Computed values

Ni-Ir compound Ni3Ir (Pm-3m, No. 221); r²SCAN; DOS at EF with SOC 1.37 per eV per atom; SOC-corrected cohesive energy 4.99 eV atom⁻¹